BaPdGa6 (#123) | PBEsol | formation energy: -0.5 eV/atom
Sn3GeC10 (R3m) | PET-MAD-S 1.6 (machine-learned potential) | formation energy: 1.3 eV/atom
PuIn3 (Pm-3m) | PBEsol | formation energy: -0.4 eV/atom
ZrSn (#63) | HSE06 | formation energy: -0.5 eV/atom
ordered Cd0.25Zn0.75Se0.5Te0.5 (#160) | LDA (remark: doubtful: it includes the strain energy of another functional's geometry) | formation energy: -0.2 eV/atom
TaIr2Al5 (I4/mmm) | HSE06 | formation energy: -0.7 eV/atom
Ba4YSbO8 (#65) | vdW-DF-C09 (remark: doubtful: it includes the strain energy of another functional's geometry) | formation energy: -2.9 eV/atom
Zr6Al2BC (R-3m) | PBEsol | formation energy: -0.5 eV/atom